* polar orthorhombic (Pca21) ZrO₂ with Zn on 6.25% of the cation sites and W on 6.25% of the cation sites, at zero stress, one Zr₂₈Zn₂W₂O₆₄ SQS realization, spatially uniform switching, roles of polar and spacer layers exchanged: r²SCAN+rVV10 (remark: not checked against measurements) energy of the switched state referenced to the as-built state, dopants staying on the same sites 7.5 meV per formula unit, P_s along c (ΔP/2) 52.4 μC/cm²